According to r2SCAN+rVV10, C5H11NO2S (space group C2/c) has an effective mass of holes in the b direction of 1.9 m0 and a c-axis hole mass m_h,c of 17 m0.